First-principles data

HgCd$_{2}$Pt$_{3}$Te$_{6}$Cl$_{6}$ (P$\bar{3}$1m)
functional: r2SCAN+rVV10
bulk modulus: 30 GPa

Sr$_{3}$SbO (Pm$\bar{3}$m)
functional: r2SCAN+rVV10
total magnetic moment per atom: 0.00 Bohr magnetons per atom